Calculated properties

| Formula | Symmetry | System | Functional | Remark | Result |
|---|---|---|---|---|---|
| adsorbate-free Cu (111) facet | - | C atom (bonded to 4 C) of intact adsorbed tBuCOOH, surface coverage 1.14 nm⁻² | r²SCAN on r²SCAN+rVV10 geometries | the hole is probably overscreened in this small cell; a charge-transfer final state, so the main line may lie higher | Bader atomic charge q(C) in the core-hole final state, hole charge counted -1.00 e; screening electrons gained by the adsorbate with the core hole (Bader count, which overstates charge transfer) 0.40 |
| RuAl(001)/KNbO$_{3}$(001)/RuAl(001) capacitor (P4mm film, Ru-terminated electrodes) under short-circuit boundary conditions | - | abrupt interfaces, CsCl-type RuAl strained to match a single-domain, NbO$_{2}$-terminated film of 17 cation planes | r²SCAN+rVV10 | not checked against measurements; the electrode is strained by up to 5.8%; sensitive to the k-mesh; carriers spilled into the film in r2SCAN+rVV10, so barriers and fields reflect a pinned band edge, not the interface | internal electric field along the film normal (positive along the polarization) -2.8 MV/cm |
| freestanding HfO$_{2}$ membrane with (111) faces and 2 cation layers, derived from the monoclinic P21/c polymorph | - | surface loading of 4 H$_{2}$O for every 49 Å² of each face | r²SCAN+rVV10 | not checked against measurements | energy with respect to the bulk monoclinic (P21/c) phase and isolated H$_{2}$O at 0 K -125.7 meV per cation |
| rhombohedral BaTiO3 | R3m | interstitial Cu | DD-RSH-CAM | - | d$_{NN}$(Cu–O) at q = +3 1.80 Å; d$_{NN}$(Cu–O) at q = +2 1.91 Å; d$_{NN}$(Cu–O) at q = +1 2.03 Å |
| Ni/Si-terminated NiSi(111) with adsorbed SiHF$_{3}$ | - | - | detailed balance with unit sticking on rev-vdW-DF2 | this method missed its lab check on binding energies | log10 k$_{des}$(200 °C) in s⁻¹ 13.1; log10 k$_{des}$(300 °C) in s⁻¹ 13.3; log10 k$_{des}$(400 °C) in s⁻¹ 13.5 |
| MeOH adsorbed on GaN(0001), with NH2 on three in four of the top Ga atoms and NH3 on the rest | - | molecular adsorption, coverage 0.95 nm⁻² | r²SCAN+rVV10 | the slab has an unscreened polarization field | d$_{min}$(H···N) for O-H···N hydrogen bonds donated by the adsorbate 1.85 Å; largest Δd(O-H) on adsorption 0.025 Å; largest Δd(C-H) on adsorption 0.003 Å; largest Δd(C-O) on adsorption -0.003 Å |
| low quartz (silica) | - | Pt$_{\mathrm{Si}}$, total spin moment of 1 μB in the +1 charge state and 2 μB in the 0 charge state | HISS | the spin is unsure; a lower electronic state was found; such values missed their lab check | full width at half maximum of the emission band at 0 K for electron capture at charge +1 0.60 eV |
| dissociation of adsorbed cyclo[CH(SiI)CHCHCHCH] into adsorbed Cp and SiI on the Si-terminated TiSi(210) surface (lattice parameters b < c < a) | - | - | rev-vdW-DF2 | the saddle has no imaginary mode on a rigid slab; the saddle is mainly another motion than the bond's breaking | length of the breaking Si-C bond in the transition state 2.01 Å; net atomic Bader charges summed over the adsorbate in the transition state -0.86 e; ZPVE correction to the forward barrier height -0.03 eV |